Simulation summary

compound & space group & system & method & remark & surface energy [J/m^2] \\
\hline
ZrWMoN2 & Cc & (010) surface, 10.4 Å film & r²SCAN+SOC & doubtful: it includes the strain energy of another functional's geometry & 2.48 \\
SnF$_{3}$ (tin fluoride) & Fm$\bar{3}$m, no. 225 & (001) surface, 13.0 Å thick film & r2SCAN & - & 0.11 \\
HfMoGe (hafnium molybdenum germanide) & Pnma, no. 62 & (001) surface, 4.1 Å thick film & optB86b-vdW & doubtful: it includes the strain energy of another functional's geometry & 2.41 \\
(110) intermetallic YSc$_{4}$ surface & I4/m, no. 87 & 5.2 Å thick film & WC & doubtful: it includes the strain energy of another functional's geometry & 1.34 \\
(100) Hf$_{5}$CN$_{4}$ surface & C2/m, no. 12 & 4.6 Å thick film & r2SCAN & - & 2.76 \\
(11$\bar{2}$0) SrSbAsO$_{6}$ surface & P312, no. 149 & 10.2 Å thick film & HSEsol & doubtful: it includes the strain energy of another functional's geometry & 1.16 \\
(100) Sr$_{3}$AsBi surface & Pmmn, no. 59 & 9.6 Å thick film & PBEsol & - & 0.71 \\
MgZn$_{2}$Te$_{3}$ (magnesium zinc telluride) & I$\bar{4}$m2, no. 119 & (100) surface, 4.4 Å thick film & r2SCAN & - & 0.28 \\
(110) intermetallic CaLa$_{4}$Zn$_{5}$ surface & P4/mmm, no. 123 & 5.2 Å thick film & r2SCAN & - & 0.86 \\
ZrRuSb (zirconium ruthenium antimonide) & F$\bar{4}$3m, no. 216 & (110) surface, 6.6 Å thick film & HSE06 & doubtful: it includes the strain energy of another functional's geometry & 1.49 \\
LuPb2 & I4/mmm & (100) surface, 7.7 Å film & PET-OMAD-S (machine-learned potential) & - & 0.74 \\
RbSrCl2Br & P4/mbm & (101) surface, 4.7 Å film & r2SCAN & - & 0.29 \\
RbMnSe$_{2}$ (rubidium manganese selenide) & I$\bar{4}$m2, no. 119 & (100) surface, 7.9 Å thick film & r2SCAN & - & 0.40 \\
BaN6 & P21/m & (010) surface, 10.8 Å film & PBEsol & - & 0.31 \\
(110) intermetallic Fe$_{4}$Co$_{3}$PtNi$_{2}$ surface & P4mm, no. 99 & 6.0 Å thick film & PBEsol & - & 2.38 \\
Y3PdZn3Si2 & P-62m & (10-10) surface, 5.9 Å film & HSE06 & doubtful: it includes the strain energy of another functional's geometry & 1.53 \\
(100) intermetallic YPd$_{2}$Ga surface & Pnma, no. 62 & 3.6 Å thick film & r2SCAN & - & 1.40 \\
(110) ordered Hg$_{0.5}$Zn$_{0.5}$Te surface & I$\bar{4}$2d, no. 122 & 13.4 Å thick film & HSE06 & - & 0.20 \\
(110) intermetallic Ta$_{5}$Mo surface & P4/mmm, no. 123 & 6.9 Å thick film & PBEsol & - & 2.75 \\
Ni2AuCu & P4mm & (110) surface, 5.7 Å film & MACE-MPA-0 (machine-learned potential) & - & 1.51 \\
(0001) intermetallic Ir$_{2}$Pt surface & P$\bar{3}$m1, no. 164 & 20.0 Å thick film & HSE06 & doubtful: it includes the strain energy of another functional's geometry & 3.07 \\
(100) Ga$_{3}$NPSb surface & Imm2, no. 44 & 5.5 Å thick film & PBEsol & - & 0.66 \\
(100) intermetallic MnCo surface & Pmma, no. 51 & 5.8 Å thick film & LDA & doubtful: it includes the strain energy of another functional's geometry & 3.53 \\
(110) intermetallic AgCu$_{9}$ surface & P4/mmm, no. 123 & 3.7 Å thick film & HSE06 & doubtful: it includes the strain energy of another functional's geometry & 1.29 \\
FeCo3Pt & P21/m & (010) surface, 5.4 Å film & PBEsol & - & 2.65 \\
(11$\bar{2}$0) Hg$_{4}$ZnSe$_{2}$Te$_{3}$ surface & R3m, no. 160 & 6.6 Å thick film & r2SCAN & - & 0.15 \\
Rh$_{2}$PdSi$_{2}$ (rhodium palladium silicide) & P4/mbm, no. 127 & (100) surface, 13.8 Å thick film & SevenNet-0 (machine-learned potential) & - & 1.30 \\
(101) intermetallic Ta$_{5}$Rh$_{4}$Pt surface & P4/mmm, no. 123 & 11.2 Å thick film & BEEF-vdW & doubtful: it includes the strain energy of another functional's geometry & 2.63 \\
LaMn$_{3}$Ge$_{2}$ (lanthanum manganese germanide) & P6$_{3}$/mmc, no. 194 & (10$\bar{1}$0) surface, 3.5 Å thick film & PBEsol & - & 1.91 \\
(010) intermetallic Ta$_{2}$Nb$_{3}$Ru surface & Cmmm, no. 65 & 13.6 Å thick film & PBEsol & - & 2.58 \\
(010) intermetallic Nb$_{5}$Al surface & Cmmm, no. 65 & 20.4 Å thick film & BEEF-vdW & doubtful: it includes the strain energy of another functional's geometry & 2.52 \\
PdZn3 & Pm-3m & (111) surface, 4.4 Å film & HSE06 & doubtful: it includes the strain energy of another functional's geometry & 0.84 \\